W-site Sn at an edge dislocation with b ∥ ⟨100⟩ in tungsten (W) [Im-3m] (b = ⟨100⟩, line direction ⟨011⟩, slip plane (011), defect spacing of 8.9 Å along the line) was studied in GGA-PBEsol, where its Sn nearest-neighbour distance at the dislocation core equals 2.65 Å, its Löwdin charge on Sn at the dislocation core equals -0.35 e, its lowest-energy site to core center distance equals 1.5 Å and its excess Voronoi volume of the lowest-energy site, evaluated in the undecorated dislocation core equals 24.5 %.